Simulation summary

compound  case  theory  length of the new Hf-O bond in the product [angstrom]
hydroxylated monoclinic HfO2(-111), with 2.3 terminal OH and 2.3 bridging OH per nm²  reaction O-H* + Hf(NEtMe)4 → O-Hf(NEtMe)3* + HNEtMe (Hf(NEtMe)4 = tetrakis(ethylmethylamido)hafnium), 1.31 nm² cell  r²SCAN+rVV10  2.09